## Ir7NiTa4 in C2/m, +2% biaxial (001) strain at constant perpendicular cell length
PBEsol results
lowest q = 0 optical phonon frequency ν_opt (minus sign if imaginary): 53.35 cm-1